Simulation summary

Within MS1, titanium ruthenium cobalt phosphide (TiRuCoP2) (No. 119) (using the ScRuCoP2 cell parameters) is found to have a density of electronic states g(E) within roughly 0.2 eV on either side of the Fermi level of 0.497 states/eV per atom.
Within LDA, yttrium indium sulfide (YIn2S3) (No. 164) is found to have a density of electronic states g(E) within roughly 0.2 eV on either side of the Fermi level of 0.375 states/eV per atom.